A neutral vacant Se site (next to 1 Cu and 1 Se) in CsCuSe4 in No. 19 (48-atom cell, from the pure elements) was studied in WC (remark: doubtful: it includes the strain energy of another functional's geometry), where its formation energy equals 1.04 eV. BaFeIO6 in No. 149 was studied in PBEsol (remark: not the ground state), where its largest spin moment on one atom equals 3.886 μB. Within HSE06, a neutral O interstitial in BaCl2O8 in No. 70 (44-atom cell) is found to have a largest shift of a host atom of 0.891 Å. The (100) face of CuNaTe3Zr in No. 62 (14.7 Å film) was studied in r²SCAN, where its electron affinity equals 3.50 eV. Within optB88-vdW, the (110) face of PdY3Zn2 in No. 123 (9.9 Å film) is found to have a work function of 3.52 eV. Within LDA, the (110) face of AsMnRu2 in No. 225 (6.3 Å film) is found to have a density of states within about 0.2 eV of the Fermi level of 0.748 states/eV per atom, a spin polarisation near the Fermi level of 22.35 % and a largest spin moment on one atom of 3.280 μB. Within r²SCAN, Ba3Pd4SrTe4 in No. 5 is found to have a volume of 29.0 Å³ per atom. The (11-20) face of Ni3Si4 in No. 166 (9.0 Å film) was studied in r2SCAN+rVV10, where its work function equals 4.97 eV. Within r2SCAN+SOC, the (001) face of CuGaMg4 in No. 15 (4.8 Å film) is found to have a density of states within about 0.2 eV of the Fermi level of 0.398 states/eV per atom. Within r²SCAN, the (001) face of Hf3N7Ti2Zr2 in No. 12 (13.9 Å film) is found to have a work function of 2.39 eV. Pb3S2Se in No. 11 was studied in PBEsol (remark: doubtful: it relaxed to a cell whose proportions differ from the given one's by over 8%; without LO-TO splitting), where its highest zone-center phonon frequency equals 194 cm⁻¹. The (001) face of Ag8Al3 in No. 12 (10.1 Å film) was studied in MS1, where its work function equals 4.14 eV. As2La3SSc3 in No. 8 was studied in optB88-vdW, where its formation energy equals -1.16 eV per atom. Re at the Mn position (site 1 of 2) in Mn2Ti3 in No. 123 (1 in 16) was studied in PBEsol, where its substitution energy equals -0.07 eV. Within r²SCAN, In3GaAs4 in Pmm2 is found to have a lattice constant a of 4.234 Å, a lattice constant b of 8.483 Å and a lattice constant c of 6.006 Å. Within PET-OMat-S (machine-learned potential), Ba3CaFe2O12Sr2 in No. 81 (remark: doubtful: the cell and its end members may not have kept one structure) is found to have an energy of mixing from Ba2SrFeO6 and Ca2SrFeO6 in the I4/m structure of 24.76 meV/atom. A neutral interstitial C atom in Fe6InN2Zn in No. 225 (40-atom cell, from the pure elements) was studied in r²SCAN (remark: doubtful: it includes the strain energy of another functional's geometry), where its formation energy equals 2.94 eV. Within SevenNet-l3i5 (machine-learned potential), a neutral vacant Ag site (3-fold site) in Ag5Cl5Hg4P8 in No. 12 (44-atom cell, from the pure elements) is found to have a formation energy of 0.42 eV. Within r2SCAN+rVV10, Pd substituting for Ni in Ti4Pt3NiGe4 in R3m (1 in 4) is found to have a calculated widest gap near the Fermi level of 0.880 eV and a calculated gap between filled and empty levels of 0.880 eV. Cu at the Ti position in C15 Co2Ti (1 in 8) was studied in WC (remark: doubtful: it includes the strain energy of another functional's geometry), where its substitution energy equals 1.34 eV. Within rVV10, MoSeTe in No. 164 is found to have a calculated widest gap near the Fermi level of 0.453 eV and a calculated gap between filled and empty levels of 0.453 eV. CuInNi2 in No. 63 was studied in TM (remark: doubtful: it includes the strain energy of another functional's geometry), where its formation energy equals -0.11 eV per atom. Within AM05, Ge at the In position (next to 2 As and 2 P) in AsIn3PSb in No. 115 (1 in 12) (remark: doubtful: it includes the strain energy of another functional's geometry) is found to have a substitution energy of 0.90 eV. Mg8In6AlCd in I4/mmm was studied in MACE-MPA-0 (machine-learned potential), where its bulk modulus equals 40 GPa.